DFT results

A Sb atom (in C4H10O2Sb; bonded to 2 O, and to N of the surface) of the adsorbed product of the step N-H* + Sb(OEt)3 → N-Sb(OEt)2* + EtOH on (0001) face of beta-Si3N4 bearing 6.0 NH2 and 6.0 NH species per square nanometre (0.67 nm⁻² coverage) was studied in r2SCAN+rVV10 (remark: the product may have lower forms), where its smallest bond length d(Sb–O) equals 1.97 angstrom, its longest Sb–O bond length equals 1.98 angstrom, its Sb–N(surf) bond length equals 1.99 angstrom and its height above the topmost non-hydrogen atom of the adsorbate-free surface equals 1.8 angstrom.